Simulation summary

Formula, System, Theory, Remark, Result
short-circuited Rh(111)/Hf0.5Zr0.5O2(111)/Rh(111) capacitor with the film in the ferroelectric Pca2_1 phase, "6 cation planes thick, ordered alloy, fcc Rh strained to fit the film, abrupt single-domain model, polarization counted from cubic fluorite, with 1/2 N added for each outermost cation at its top interface, polarized toward the top interface", PBEsol with a finer k-mesh on r2SCAN+rVV10 geometries, the same calculation in HSE06 missed its lab check, n-type Schottky barrier with polarisation pointing away from the interface 1.85 eV; Φn (P pointing toward the interface) 2.06 eV; hole Schottky barrier height with polarization pointing away from the interface 2.18 eV; hole barrier height for polarization directed toward the interface 1.97 eV
short-circuited TiN(111)/wz-Al0.67Sc0.33N(0001)/TiN(111) heterostructure with each electrode terminated by its Ti plane, "8 cation planes thick, ordered alloy with zigzag chains of the rarer cation, rock-salt TiN strained to fit the film, single domain, with Si in place of all the outermost cations at its top interface, polarized away from the top interface", LDA on r2SCAN+rVV10 geometries, "the same calculation in HSE06 missed its lab check; the electrode is strained by up to 5.6%; an interface reacted; carriers spilled into the film in r2SCAN+rVV10, so barriers and fields reflect a pinned band edge, not the interface", n-type Schottky barrier with polarisation pointing away from the interface -0.47 eV; Φn (P pointing toward the interface) 1.57 eV; hole Schottky barrier height with polarization pointing away from the interface 3.46 eV; hole barrier height for polarization directed toward the interface 1.41 eV
(001)-oriented polar orthorhombic Hf0.5Zr0.5O2 (space group Pca2_1) between short-circuited (110)-oriented molybdenum electrodes, "8-cation-plane ordered-alloy film, bcc Mo electrodes strained to the film's in-plane lattice, abrupt monodomain model, P referenced to cubic fluorite, top electrode's interfacial plane replaced by Ru, polarization directed away from the top interface", HSE06 band edges on the r2SCAN+rVV10 line-up, this method missed its lab check, n-type Schottky barrier with polarisation pointing away from the interface 2.30 eV; Φn (P pointing toward the interface) 1.91 eV; hole Schottky barrier height with polarization pointing away from the interface 3.45 eV; hole barrier height for polarization directed toward the interface 3.84 eV
ferroelectric Pca2_1 Hf0.5Zr0.5O2(001) film sandwiched between C-terminated TaC(111) electrodes under short-circuit conditions, "8 cation planes thick, ordered alloy, rock-salt TaC strained to fit the film, single domain, polarization counted from cubic fluorite", PBEsol on r2SCAN+rVV10 geometries, the same calculation in HSE06 missed its lab check; an electrode reconstructed; an interface reacted, Φn (P pointing toward the interface) 2.34 eV; hole barrier height for polarization directed toward the interface 1.76 eV
"short-circuited Ag/PbTiO3/Ag heterostructure (tetragonal P4mm film, all layers (001)-oriented)", "16 cation planes thick, ending in TiO2 below and PbO above, fcc Ag strained to fit the film, abrupt single-domain model, polarized toward the top interface", r2SCAN+rVV10, "the same calculation in HSE06 missed its lab check; the electrode is strained by up to 5.0%; sensitive to the k-mesh; a band edge is near the Fermi level in r2SCAN+rVV10, so carriers may spill into the film", n-type Schottky barrier with polarisation pointing away from the interface 1.10 eV; Φn (P pointing toward the interface) 0.18 eV; hole Schottky barrier height with polarization pointing away from the interface 0.90 eV; hole barrier height for polarization directed toward the interface 1.82 eV
ferroelectric Pca2_1 Hf0.5Zr0.5O2(001) film sandwiched between O-terminated IrO2(100) electrodes under short-circuit conditions, "8 cation planes thick, ordered alloy, rutile IrO2 strained to fit the film, abrupt single-domain model, polarization counted from cubic fluorite, with 1/2 O removed and 1/2 F added for each outermost cation at its top interface, polarized toward the top interface", PBEsol on r2SCAN+rVV10 geometries, the same calculation in HSE06 missed its lab check; an electrode reconstructed; the film became distorted at an interface, n-type Schottky barrier with polarisation pointing away from the interface 3.16 eV; Φn (P pointing toward the interface) 1.55 eV; hole Schottky barrier height with polarization pointing away from the interface 0.87 eV; hole barrier height for polarization directed toward the interface 2.48 eV
a shorted capacitor of polar (Pca21) Hf0.5Zr0.5O2 (111) between Pt(111) electrodes, "6 cation planes thick, ordered alloy, fcc Pt strained to fit the film, abrupt single-domain model, polarization counted from cubic fluorite, with W in place of all the outermost cations and 1 O added for each outermost cation at its top interface, polarized toward the top interface", LDA on r2SCAN+rVV10 geometries, the same calculation in HSE06 missed its lab check; an electrode reconstructed; the film became distorted at an interface, n-type Schottky barrier with polarisation pointing away from the interface 1.98 eV; Φn (P pointing toward the interface) 1.58 eV; hole Schottky barrier height with polarization pointing away from the interface 2.06 eV; hole barrier height for polarization directed toward the interface 2.46 eV
w-GaN(0001) capacitor with RuO2-terminated SrRuO3(001) electrodes under short-circuit boundary conditions, "8 cation planes, cubic perovskite SrRuO3 electrodes strained to the film, single domain", r2SCAN+rVV10, "the same calculation in HSE06 missed its lab check; an electrode reconstructed; an interface reacted; in GaN, electron barriers came out too high and hole barriers too low", n-type Schottky barrier with polarisation pointing away from the interface 1.63 eV; Φn (P pointing toward the interface) 0.41 eV; hole Schottky barrier height with polarization pointing away from the interface 0.70 eV; hole barrier height for polarization directed toward the interface 1.93 eV
Pt(111)/wz-Al0.67Sc0.33N(0001)/Pt(111) heterostructure under short-circuit conditions, "8 cation monolayers, zigzag cation ordering, fcc Pt electrodes strained to the film's in-plane lattice, abrupt single-domain, every outermost cation at the top interface swapped for Sc, P pointing from the top interface toward the bottom one", RPBE on r2SCAN+rVV10 geometries, the same calculation in HSE06 missed its lab check, n-type Schottky barrier with polarisation pointing away from the interface 2.05 eV; Φn (P pointing toward the interface) 1.87 eV; hole Schottky barrier height with polarization pointing away from the interface 0.77 eV; hole barrier height for polarization directed toward the interface 0.95 eV
short-circuited Ir(111)/Hf0.5Zr0.5O2(111)/Ir(111) capacitor with the film in the ferroelectric Pca2_1 phase, "6 cation planes thick, ordered alloy, fcc Ir strained to fit the film, abrupt single-domain model, polarization counted from cubic fluorite, with 1/2 O added for each outermost cation at its top interface, polarized away from the top interface", RPBE on r2SCAN+rVV10 geometries, the same calculation in HSE06 missed its lab check, n-type Schottky barrier with polarisation pointing away from the interface 2.59 eV; Φn (P pointing toward the interface) 2.07 eV; hole Schottky barrier height with polarization pointing away from the interface 1.51 eV; hole barrier height for polarization directed toward the interface 2.04 eV